{"formula": "chalcopyrite BeSiAs2", "case": "(100) facet", "xc": "r2SCAN+rVV10", "surface energy [J/m2]": 1.26}